Crystal; Case; Theory; Remark; Shortest bond from adsorbate O to surface Rh [Å]; O-O bond length within the adsorbate [Å]
MeCp-precovered Rh(211) (1.7 ligands/nm²) with adsorbed O3; slab cell with a surface area of 1.78 nm²; rev-vdW-DF2; "an adsorbed state may be short-lived; it may split as it lands; the layer has a lower arrangement that the search missed"; 1.94; 1.42